DFT results

crystal  symmetry  method  400–700 nm absorption cross section per volume of a sphere in water in the small-particle limit [μm²/μm³]  700–1350 nm absorption cross section per volume of a sphere in water in the small-particle limit [μm²/μm³]
orthorhombic TbNiGe₃  Cmmm, no. 65  r2SCAN meta-GGA  14  4.3
monoclinic TiPt₂Zn₃  C2/m, no. 12  r2SCAN meta-GGA  10  4.0
hexagonal Sc₂CSb  P6₃/mmc, no. 194  r2SCAN meta-GGA  19  4.2
tetragonal Sr₂PtAu₃Ga₄  P-4m2, no. 115  r2SCAN meta-GGA  25  4.2